Computed values

| compound | symmetry | system | theory | electronic density of states near the Fermi level (within about 0.4 eV) [states/eV per atom] |
|---|---|---|---|---|
| tetragonal TiCu₅In₂ | P4/mmm | - | optPBE-vdW | 0.436 |
| triclinic Pd₃As | P1 | neutral arsenic vacancy, 32-atom cell | HSE06 hybrid DFT | 0.366 |